First-principles data

scalar-relativistic ωB97M-V run on isolated Pd⁰–Tl⁰ atom pair, lowest state found, E(AB) − E(A) − E(B) (remark: not checked against measurements) finished: interatomic potential energy U(r) at r = 0.9 Å = 485.5 eV, interatomic potential energy U(r) at r = 1 Å = 309.1 eV
scalar-relativistic PBE0 run on an isolated pair of neutral Ba and Ir atoms, lowest electronic state found, relative to the separate atoms (remark: not checked against measurements; lacks spin-orbit coupling, which matters here) finished: interatomic potential energy U(r) at r = 2 Å = -2.242 eV, interatomic potential energy U(r) at r = 2.2 Å = -3.329 eV
scalar-relativistic MP2 run on isolated Cr⁰–Rb⁰ atom pair, lowest state found, E(AB) − E(A) − E(B) (remark: not checked against measurements) finished: interatomic potential energy U(r) at r = 0.8 Å = 311.2 eV, interatomic potential energy U(r) at r = 0.9 Å = 191.1 eV, interatomic potential energy U(r) at r = 1.1 Å = 79.26 eV, interatomic potential energy U(r) at r = 1.2 Å = 52.09 eV, interatomic potential energy U(r) at r = 1.3 Å = 34.77 eV, interatomic potential energy U(r) at r = 1.4 Å = 23.96 eV
scalar-relativistic LDA run on isolated Ni⁰–Pt⁰ atom pair, lowest state found, E(AB) − E(A) − E(B) (remark: not checked against measurements) finished: interatomic potential energy U(r) at r = 0.35 Å = 7689.9 eV, interatomic potential energy U(r) at r = 0.4 Å = 5205.2 eV, interatomic potential energy U(r) at r = 0.45 Å = 3650.6 eV, interatomic potential energy U(r) at r = 0.5 Å = 2625.4 eV, interatomic potential energy U(r) at r = 0.6 Å = 1391.1 eV, interatomic potential energy U(r) at r = 0.7 Å = 753.0 eV
scalar-relativistic MP2 run on isolated H⁰–W⁰ atom pair, lowest state found, E(AB) − E(A) − E(B) (remark: not checked against measurements; lacks spin-orbit coupling, which matters here) finished: interatomic potential energy U(r) at r = 1.1 Å = 3.568 eV, interatomic potential energy U(r) at r = 1.2 Å = 0.908 eV, interatomic potential energy U(r) at r = 1.3 Å = -0.770 eV, interatomic potential energy U(r) at r = 1.4 Å = -1.787 eV
scalar-relativistic PBE0 run on isolated F⁰–Kr⁰ atom pair, lowest state found, E(AB) − E(A) − E(B) (remark: not checked against measurements) finished: interatomic potential energy U(r) at r = 1 Å = 48.80 eV, interatomic potential energy U(r) at r = 1.1 Å = 29.92 eV, interatomic potential energy U(r) at r = 1.2 Å = 18.81 eV, interatomic potential energy U(r) at r = 1.3 Å = 12.09 eV, interatomic potential energy U(r) at r = 1.4 Å = 7.838 eV, interatomic potential energy U(r) at r = 1.5 Å = 5.041 eV
scalar-relativistic Hartree-Fock run on isolated Cu⁰–As⁰ atom pair, lowest state found, E(AB) − E(A) − E(B) (remark: not checked against measurements) finished: interatomic potential energy U(r) at r = 0.6 Å = 837.7 eV, interatomic potential energy U(r) at r = 0.7 Å = 483.3 eV, interatomic potential energy U(r) at r = 0.8 Å = 289.1 eV, interatomic potential energy U(r) at r = 0.9 Å = 169.4 eV, interatomic potential energy U(r) at r = 1 Å = 100.1 eV, interatomic potential energy U(r) at r = 1.1 Å = 61.15 eV
scalar-relativistic r2SCAN run on isolated Si⁰–Tc⁰ atom pair, lowest state found, E(AB) − E(A) − E(B) (remark: not checked against measurements) finished: interatomic potential energy U(r) at r = 0.5 Å = 1140.6 eV, interatomic potential energy U(r) at r = 0.6 Å = 647.7 eV, interatomic potential energy U(r) at r = 0.7 Å = 396.7 eV, interatomic potential energy U(r) at r = 0.8 Å = 251.5 eV
scalar-relativistic PBE0 run on an isolated pair of neutral C and Co atoms, lowest electronic state found, relative to the separate atoms (remark: not checked against measurements) finished: interatomic potential energy U(r) at r = 0.8 Å = 47.61 eV, interatomic potential energy U(r) at r = 0.9 Å = 24.59 eV, interatomic potential energy U(r) at r = 1 Å = 11.95 eV, interatomic potential energy U(r) at r = 1.1 Å = 4.723 eV, interatomic potential energy U(r) at r = 1.2 Å = 0.599 eV, interatomic potential energy U(r) at r = 1.3 Å = -1.608 eV
scalar-relativistic LDA run on isolated Te⁰–Xe⁰ atom pair, lowest state found, E(AB) − E(A) − E(B) (remark: not checked against measurements) finished: interatomic potential energy U(r) at r = 0.8 Å = 792.2 eV, interatomic potential energy U(r) at r = 0.9 Å = 508.7 eV, interatomic potential energy U(r) at r = 1 Å = 329.5 eV, interatomic potential energy U(r) at r = 1.1 Å = 219.2 eV, interatomic potential energy U(r) at r = 1.2 Å = 149.6 eV, interatomic potential energy U(r) at r = 1.3 Å = 103.9 eV
scalar-relativistic r2SCAN run on isolated As⁰–Sr⁰ atom pair, lowest state found, E(AB) − E(A) − E(B) (remark: not checked against measurements) finished: interatomic potential energy U(r) at r = 2.2 Å = -0.120 eV, interatomic potential energy U(r) at r = 2.4 Å = -0.919 eV
scalar-relativistic ωB97M-V run on an isolated pair of neutral Ar and Fe atoms, lowest electronic state found, relative to the separate atoms (remark: not checked against measurements) finished: interatomic potential energy U(r) at r = 0.5 Å = 909.4 eV, interatomic potential energy U(r) at r = 0.6 Å = 522.9 eV, interatomic potential energy U(r) at r = 0.7 Å = 290.1 eV, interatomic potential energy U(r) at r = 0.8 Å = 167.3 eV, interatomic potential energy U(r) at r = 0.9 Å = 104.1 eV, interatomic potential energy U(r) at r = 1 Å = 69.26 eV
scalar-relativistic MP2 run on isolated Nb⁰–W⁰ atom pair, lowest state found, E(AB) − E(A) − E(B) (remark: not checked against measurements) finished: interatomic potential energy U(r) at r = 0.9 Å = 356.5 eV, interatomic potential energy U(r) at r = 1 Å = 210.7 eV
scalar-relativistic r2SCAN run on isolated neutral Ta–Ta atom pair, lowest state found, E(AB) − E(A) − E(B) (remark: not checked against measurements; lacks spin-orbit coupling, which matters here) finished: interatomic potential energy U(r) at r = 1.8 Å = -0.528 eV, interatomic potential energy U(r) at r = 2 Å = -3.449 eV
scalar-relativistic Hartree-Fock run on isolated Sn⁰–Lu⁰ atom pair, lowest state found, E(AB) − E(A) − E(B) (remark: not checked against measurements) finished: interatomic potential energy U(r) at r = 1.5 Å = 37.37 eV, interatomic potential energy U(r) at r = 1.6 Å = 25.63 eV, interatomic potential energy U(r) at r = 1.8 Å = 12.22 eV, interatomic potential energy U(r) at r = 2 Å = 5.849 eV, interatomic potential energy U(r) at r = 2.2 Å = 2.304 eV, interatomic potential energy U(r) at r = 2.4 Å = 0.071 eV
scalar-relativistic Hartree-Fock run on an isolated pair of neutral Cu and I atoms, lowest electronic state found, relative to the separate atoms (remark: not checked against measurements) finished: interatomic potential energy U(r) at r = 0.7 Å = 723.4 eV, interatomic potential energy U(r) at r = 0.8 Å = 442.1 eV, interatomic potential energy U(r) at r = 0.9 Å = 267.9 eV, interatomic potential energy U(r) at r = 1 Å = 162.9 eV, interatomic potential energy U(r) at r = 1.1 Å = 100.6 eV, interatomic potential energy U(r) at r = 1.2 Å = 63.24 eV
scalar-relativistic PBE0 run on isolated Mo⁰–Bi⁰ atom pair, lowest state found, E(AB) − E(A) − E(B) (remark: not checked against measurements; lacks spin-orbit coupling, which matters here) finished: interatomic potential energy U(r) at r = 2 Å = 3.266 eV, interatomic potential energy U(r) at r = 2.2 Å = -0.063 eV, interatomic potential energy U(r) at r = 2.4 Å = -1.319 eV
scalar-relativistic r2SCAN run on isolated H⁰–Ni⁰ atom pair, lowest state found, E(AB) − E(A) − E(B) (remark: not checked against measurements) finished: interatomic potential energy U(r) at r = 1.2 Å = -2.267 eV
scalar-relativistic PBE0 run on isolated Co⁰–Ru⁰ atom pair, lowest state found, E(AB) − E(A) − E(B) (remark: not checked against measurements) finished: interatomic potential energy U(r) at r = 0.7 Å = 540.1 eV, interatomic potential energy U(r) at r = 0.8 Å = 303.5 eV, interatomic potential energy U(r) at r = 0.9 Å = 177.0 eV, interatomic potential energy U(r) at r = 1 Å = 104.7 eV, interatomic potential energy U(r) at r = 1.1 Å = 61.84 eV, interatomic potential energy U(r) at r = 1.2 Å = 36.13 eV
scalar-relativistic ωB97M-V run on isolated Ge⁰–Hf⁰ atom pair, lowest state found, E(AB) − E(A) − E(B) (remark: not checked against measurements; lacks spin-orbit coupling, which matters here) finished: interatomic potential energy U(r) at r = 1 Å = 175.8 eV, interatomic potential energy U(r) at r = 1.1 Å = 111.7 eV, interatomic potential energy U(r) at r = 1.2 Å = 71.26 eV, interatomic potential energy U(r) at r = 1.3 Å = 45.64 eV, interatomic potential energy U(r) at r = 1.4 Å = 29.05 eV, interatomic potential energy U(r) at r = 1.5 Å = 18.27 eV
scalar-relativistic ωB97M-V run on an isolated pair of neutral Nb and Hg atoms, lowest electronic state found, relative to the separate atoms (remark: not checked against measurements) finished: interatomic potential energy U(r) at r = 0.8 Å = 716.5 eV, interatomic potential energy U(r) at r = 0.9 Å = 434.6 eV, interatomic potential energy U(r) at r = 1 Å = 270.5 eV, interatomic potential energy U(r) at r = 1.1 Å = 172.6 eV, interatomic potential energy U(r) at r = 1.2 Å = 112.4 eV, interatomic potential energy U(r) at r = 1.3 Å = 74.45 eV
scalar-relativistic r2SCAN run on isolated Kr⁰–Pb⁰ atom pair, lowest state found, E(AB) − E(A) − E(B) (remark: not checked against measurements) finished: interatomic potential energy U(r) at r = 0.35 Å = 10078.4 eV, interatomic potential energy U(r) at r = 0.4 Å = 6967.3 eV, interatomic potential energy U(r) at r = 0.45 Å = 4908.9 eV, interatomic potential energy U(r) at r = 0.5 Å = 3501.6 eV, interatomic potential energy U(r) at r = 0.6 Å = 1906.3 eV, interatomic potential energy U(r) at r = 0.7 Å = 1121.6 eV
scalar-relativistic CCSD(T) run on an isolated pair of neutral B and Mo atoms, lowest electronic state found, relative to the separate atoms (remark: not checked against measurements) finished: interatomic potential energy U(r) at r = 0.4 Å = 865.3 eV, interatomic potential energy U(r) at r = 0.45 Å = 624.9 eV, interatomic potential energy U(r) at r = 0.5 Å = 462.7 eV, interatomic potential energy U(r) at r = 0.6 Å = 268.4 eV, interatomic potential energy U(r) at r = 0.7 Å = 160.5 eV, interatomic potential energy U(r) at r = 0.8 Å = 95.76 eV
scalar-relativistic CCSD(T) run on isolated H⁰–As⁰ atom pair, lowest state found, E(AB) − E(A) − E(B) (remark: not checked against measurements) finished: interatomic potential energy U(r) at r = 1.2 Å = -1.277 eV, interatomic potential energy U(r) at r = 1.3 Å = -2.210 eV
scalar-relativistic Hartree-Fock run on isolated Ar⁰–Kr⁰ atom pair, lowest state found, E(AB) − E(A) − E(B) (remark: the same calculation in r2SCAN missed its lab check on noble gases' repulsion below 80 eV) finished: interatomic potential energy U(r) at r = 1.1 Å = 97.28 eV, interatomic potential energy U(r) at r = 1.2 Å = 68.67 eV, interatomic potential energy U(r) at r = 1.3 Å = 50.12 eV, interatomic potential energy U(r) at r = 1.4 Å = 37.96 eV, interatomic potential energy U(r) at r = 1.5 Å = 29.20 eV, interatomic potential energy U(r) at r = 1.6 Å = 22.58 eV
scalar-relativistic Hartree-Fock run on isolated Ge⁰–Cs⁰ atom pair, lowest state found, E(AB) − E(A) − E(B) (remark: not checked against measurements) finished: interatomic potential energy U(r) at r = 0.7 Å = 853.9 eV, interatomic potential energy U(r) at r = 0.8 Å = 521.5 eV, interatomic potential energy U(r) at r = 0.9 Å = 324.0 eV, interatomic potential energy U(r) at r = 1 Å = 209.4 eV, interatomic potential energy U(r) at r = 1.1 Å = 140.7 eV, interatomic potential energy U(r) at r = 1.2 Å = 97.16 eV
scalar-relativistic CCSD(T) run on isolated Cr⁰–Pt⁰ atom pair, lowest state found, E(AB) − E(A) − E(B) (remark: not checked against measurements) finished: interatomic potential energy U(r) at r = 0.8 Å = 407.4 eV, interatomic potential energy U(r) at r = 0.9 Å = 239.6 eV
scalar-relativistic LDA run on isolated Co⁰–Pt⁰ atom pair, lowest state found, E(AB) − E(A) − E(B) (remark: not checked against measurements; lacks spin-orbit coupling, which matters here) finished: interatomic potential energy U(r) at r = 1.6 Å = 2.268 eV, interatomic potential energy U(r) at r = 1.8 Å = -2.943 eV, interatomic potential energy U(r) at r = 2 Å = -4.516 eV
scalar-relativistic LDA run on isolated Sr⁰–Bi⁰ atom pair, lowest state found, E(AB) − E(A) − E(B) (remark: not checked against measurements) finished: interatomic potential energy U(r) at r = 0.35 Å = 10647.1 eV, interatomic potential energy U(r) at r = 0.4 Å = 7345.6 eV, interatomic potential energy U(r) at r = 0.45 Å = 5154.7 eV, interatomic potential energy U(r) at r = 0.5 Å = 3690.6 eV, interatomic potential energy U(r) at r = 0.6 Å = 2035.7 eV, interatomic potential energy U(r) at r = 0.7 Å = 1202.9 eV
scalar-relativistic ωB97M-V run on an isolated pair of neutral Sc and Ta atoms, lowest electronic state found, relative to the separate atoms (remark: not checked against measurements) finished: interatomic potential energy U(r) at r = 0.7 Å = 622.1 eV, interatomic potential energy U(r) at r = 0.8 Å = 365.9 eV, interatomic potential energy U(r) at r = 0.9 Å = 220.5 eV
scalar-relativistic CCSD(T) run on isolated Sc⁰–Re⁰ atom pair, lowest state found, E(AB) − E(A) − E(B) (remark: not checked against measurements) finished: interatomic potential energy U(r) at r = 0.4 Å = 4070.7 eV, interatomic potential energy U(r) at r = 0.45 Å = 2846.2 eV, interatomic potential energy U(r) at r = 0.5 Å = 2041.2 eV, interatomic potential energy U(r) at r = 0.6 Å = 1120.8 eV, interatomic potential energy U(r) at r = 0.7 Å = 642.9 eV, interatomic potential energy U(r) at r = 0.8 Å = 372.1 eV
scalar-relativistic MP2 run on isolated Li⁰–Ti⁰ atom pair, lowest state found, E(AB) − E(A) − E(B) (remark: not checked against measurements) finished: interatomic potential energy U(r) at r = 0.7 Å = 73.02 eV, interatomic potential energy U(r) at r = 0.8 Å = 47.02 eV, interatomic potential energy U(r) at r = 0.9 Å = 30.01 eV, interatomic potential energy U(r) at r = 1 Å = 19.19 eV, interatomic potential energy U(r) at r = 1.1 Å = 12.52 eV, interatomic potential energy U(r) at r = 1.2 Å = 8.521 eV